Computed values

With LAK on r2SCAN geometries, we obtain for an O atom (bonded to 1 Ga and 3 Zn at 1.88 to 2.11 Å) in amorphous In-Ga-Zn oxide (In:Ga:Zn = 2:3:1) (defect-free, quenched sample 1) (remark: such values missed their lab check; a learned potential made the glass) a ¹⁷O quadrupolar coupling constant C_Q of -1.99 MHz.
With HISS, we obtain for an O vacancy near the interface of SiO2 on Si0.75Ge0.25(001) strained to Si (4.5 Å into the amorphous SiO2 from interface 2, at a site bonded to 2 Si) (remark: one site in one model; not converged with the cell's size; the same calculation in HSE06 missed its lab check) a defect effective U parameter centered on charge state +1 of -1.87 eV.
With transition-state theory on optB88-vdW//r2SCAN+rVV10, we obtain for tricarbonyl(2,3-dimethylbutadiene)ruthenium adsorbed on a full inhibitor layer of butanethiol (bound by BuSH → C4H9S* + ½ H2; 5.7 per nm²) on bare Ru(0001) surface (1.57 nm² surface unit cell, gas-phase pressure of 10 Pa) (remark: not checked against measurements; with estimated vibrations) a log10(θ) at adsorption-desorption equilibrium for the intact molecule, 250 °C, reactions ignored of -9.3.
Calculations on the aqueous cleavage of the Si-Si bond of Si(OSiH3)(SiH3)(OH)-SiH3 (a cluster model of silicon with oxygen) by OH⁻ (3 further explicit waters, etchant at 1 mol/L, associative path) with ωB97M-V/SMD//B3LYP-D4 (remark: this method missed its lab check) yield a G$_{rel}$ of the reactant complex (RC) at 25 °C, with the infinitely separated reactants set to zero of -18.8 kJ mol⁻¹, a free energy of TS1 (Si–O formation with H transfer) relative to the isolated reactants at 25 °C of 31.7 kJ mol⁻¹, a ΔG(INT1, adduct) at 25 °C relative to separated reactants of -0.2 kJ mol⁻¹, a relative Gibbs energy of TS2 (Si-Si cleavage, 25 °C, separated reactants = 0) of 0.3 kJ mol⁻¹, a G(INT2) − G(separated reactants) at 25 °C (bond broken, new group on the center) of -24.2 kJ mol⁻¹ and a G(TS3, H transfer) − G(isolated reactants) at 25 °C of -18.4 kJ mol⁻¹.
With r2SCAN+rVV10, we obtain for a surface O atom (bonded to 3 Mo, and to W of the adsorbate; 0.1 Å above the adsorbate-free surface's top heavy atom; one of 2 alike) beside the adsorbed product of the step WF6 → WF5* + F* on O(2×1)/Mo(110) with threefold-hollow adsorption at θ_O = 0.5 (adsorbate coverage of 0.89 per nm²) (remark: the product may have lower forms) a length of the shortest oxygen–molybdenum bond of 2.10 Å, a longest O–Mo bond length of 2.14 Å and a length of the O-W bond to the adsorbed species of 2.05 Å.
Calculations on gallium on the nitrogen site in α-GaN (net spin moment: 2 μB for charge 0, 1 μB for charge -1) with DD-r2SCAN (remark: such barriers missed their lab check, and real ones can be far lower) yield a Marcus activation energy for electron capture by the defect in charge state 0 of 0.03 eV and a Marcus barrier height for hole trapping at the defect with charge -1 of 2.50 eV.
With HSE06 on r2SCAN geometries, we obtain for an O atom (bonded to 1 In, 1 Ga and 1 Zn; 2.63 Å from the defect) at interstitial H (charge -1; as H on metal; nearest metals Ga at 1.6 Å, Zn at 1.8 Å, Zn at 2.9 Å, Ga at 3.1 Å and Zn at 3.5 Å) in InGaZnO$_{4}$ in the amorphous phase (remark: such values missed their lab check; a learned potential made the glass; usually not the lowest form at this charge; includes a lasting rearrangement of the glass) a ¹⁷O quadrupolar coupling constant C_Q of 4.53 MHz.
Calculations on the initial uptake of tricarbonyl(1,3-cyclohexadiene)ruthenium after the inhibitor pyridine (100 Pa; a layer with a one-molecule gap in each cell wherever it stays) on clean TiN(100) vs. a-SiO$_{2}$ with 4.1 OH/nm² (precursor gas at 10 Pa) with transition-state theory on rev-vdW-DF2//r2SCAN+rVV10 (no better than guessing on published processes) (remark: this method missed its lab check on sticking probabilities; first steps on ideal surfaces, not a film's selectivity; one patch of a glass that a learned potential made; the limits are for a further step that takes 1 s or no time; the slab has a lower form; this approach missed its lab check on selectivity; uptake on SiO2 may be too low; uptake on TiN(100) may be too low) yield a lower bound on log₁₀(r_TiN(100)/r_SiO$_{2}$) at 150 °C of -18.4, a lower bound on log₁₀(r_TiN(100)/r_SiO$_{2}$) at 250 °C of -17.4, a lower bound on log₁₀(r_TiN(100)/r_SiO$_{2}$) at 350 °C of -16.8, an upper limit of log10 of the uptake rate on TiN(100) over that on SiO$_{2}$ at 150 °C of -9.0, an upper limit of log10 of the uptake rate on TiN(100) over that on SiO$_{2}$ at 250 °C of -5.2 and an upper limit of log10 of the uptake rate on TiN(100) over that on SiO$_{2}$ at 350 °C of -4.8.
Calculations on the gas-phase dissociative ionization e⁻ + GeMeCl2 → GeCl2 + CH3⁺ + 2 e⁻ with r2SCAN-D4//ωB97X-D3(BJ) (remark: not checked against measurements) yield a thermodynamic threshold (T = 0 K) of 11.39 eV.
With HSE06 on r2SCAN geometries, we obtain for Ga on Al's site at the I1 stacking fault on (0001) in AlN in P63mc (charge 0) (remark: not checked against measurements) a segregation energy at the site closest to the fault plane (negative = bound) of -0.023 eV and a minimum segregation energy among sites near the fault, negative if attractive of -0.055 eV.
With HSE06 on r2SCAN geometries, we obtain for a Ga atom (bonded to 4 O; 3.75 Å from the defect) at an O vacancy (charge 0; the missing O was bonded to 1 In, 1 Ga and 1 Zn; nearest metals In at 1.9 Å, Zn at 2.0 Å, Ga at 2.0 Å, Zn at 3.2 Å and Zn at 3.3 Å) in amorphous indium gallium zinc oxide with an atomic ratio of In:Ga:Zn = 1:1:4 (remark: such values missed their lab check; a learned potential made the glass; it may ionize in a larger cell) a C_Q(⁷¹Ga) of -15.3 MHz.
Calculations on the conversion of adsorbed ScCl$_{3}$ and adsorbed AlH$_{2}$ into adsorbed AlH$_{2}$Cl and adsorbed ScCl$_{2}$ on Al/Sc-terminated Al$_{3}$Sc(111) with RPBE//rev-vdW-DF2 (remark: the saddle is only one stage's, and another may be higher; DFT didn't follow the whole path; the top lies below the separated reactants or products) yield a transition-state energy relative to the separately adsorbed reactants of 0.71 eV.
Calculations on CHCHCH* on Si-terminated IrSi(011) (setting with b < a < c) with RPBE//rev-vdW-DF2 (remark: the same calculation in rev-vdW-DF2 missed its lab check) yield a formation energy w.r.t. CH$_{4}$(g) + H$_{2}$(g) of 3.82 eV.
Calculations on O⁻ formation from gaseous TaOF$_{2}$ by electron-induced ion-pair dissociation, leaving TaF$_{2}$⁺ with CCSD(T)//ωB97X-D3(BJ) (remark: not checked against measurements) yield a thermodynamic threshold (T = 0 K) of 14.73 eV.
Calculations on Cu in No. 225 (stretched along [100] with all other stress components relaxed to a constant 4 GPa hydrostatic pressure, stress and strain in excess of their hydrostatic values) with RPBE (remark: not checked against measurements; in r2SCAN an instability sets in before the peak) yield a tensile σ$_{ideal}$ (first true-stress peak) of 25.8 GPa and an ε$_{eng}$ at peak tensile stress of 37.5 %.
With r2SCAN+rVV10, we obtain for polar orthorhombic (Pca21) HfO2 with uncompensated vacancies on 1.56% of the O sites ((111) film at +2% biaxial strain, Hf32O63 cell, uniform polarization reversal with the polar and spacer layers swapping roles) (remark: another path to the same state is lower) a V$_{TS}$ per cation of 35.27 Å³ and a calculated E$_{gap}$ (at the transition state) of 2.17 eV.
Calculations on MoO$_{2}$Cl$_{2}$ on the bare rhodium (111) surface (1.01 intact molecules per nm²) with rev-vdW-DF2 (remark: at best metastable, as a reacted form is lower in r2SCAN+rVV10) yield a shortest bond from adsorbate Mo to surface Rh of 2.66 Å.
Calculations on an isolated neutral Li–Cd atom pair (unrestricted formalism, lowest electronic state obtained) with scalar-relativistic r2SCAN yield a spin-squared expectation value ⟨S²⟩ at 0.35 Å of 0.76, a spin-squared expectation value ⟨S²⟩ at 0.4 Å of 0.76, a spin-squared expectation value ⟨S²⟩ at 0.45 Å of 0.76, a spin-squared expectation value ⟨S²⟩ at 0.5 Å of 0.76, a spin-squared expectation value ⟨S²⟩ at 0.6 Å of 0.76 and a spin-squared expectation value ⟨S²⟩ at 0.7 Å of 0.76.
With DFT-LDA, we obtain for AlN with dual cation substitution by Mg (4.17%) and Ta (2.08%) in the layered-hexagonal (h-BN-type) phase, layers held planar (fully relaxed, single Al$_{45}$Mg$_{2}$TaN$_{48}$ SQS) (remark: not checked against measurements) an energy relative to the wurtzite phase of 148.3 meV per formula unit.
With scalar-relativistic r2SCAN, we obtain for an isolated pair of neutral In and Hf atoms (lowest electronic state found) a highest occupied orbital eigenvalue ε$_{H}$ at 2.6 Å of -3.85 eV.
Calculations on palladium on the zinc site in wurtzite ZnO in No. 186 with DD-RSH-CAM (remark: less sure for a partly filled d or f shell; the host's gap may be too wide) yield an E(1+/0) - E$_{VBM}$ of 2.07 eV, an E$_{CBM}$ - E(1+/0) of 1.87 eV, an E(0/1−) - E$_{VBM}$ of 3.64 eV and an E$_{CBM}$ - E(0/1−) of 0.30 eV.
Calculations on the reactant complex for the gas-phase reaction of MoCl$_{5}$ with SiH$_{3}$OSiOSiH$_{3}$ to form Mo(SiCl(OSiH$_{3}$)$_{2}$)Cl$_{4}$ (doublet; second reactant: a molecular model of a twofold Si, which is a silylene; surface modeled: silica) with PW6B95-D3(BJ)//ωB97X-D3(BJ) (remark: not checked against measurements) yield an enthalpy at 298 K with respect to the infinitely separated reactants of -68.7 kJ mol⁻¹.
Calculations on gaseous NbO(NH2)3 (name: triamidooxoniobium) with ωB97M-V//ωB97X-D3(BJ) (remark: a structure keeps a stray imaginary mode) yield a N 2p contribution to the orbital from which the electron is removed in vertical ionisation of 100 % and an rms radius of the hole orbital for vertical ionization of 2.1 Å.
Calculations on one Cu atom on a free-standing trigonal-prismatic (1H) WS$_{2}$ monolayer missing two adjacent S atoms from its upper face (at the site where it settles coming from above) with r2SCAN+rVV10 yield a Bader charge of Cu of 0.07 e, a site-projected moment of Cu (Hirshfeld scheme) of 0.09 μ_B, a spin moment of the whole cell (N↑ − N↓) of 1 μ_B and a closest Cu–W distance of 2.55 Å.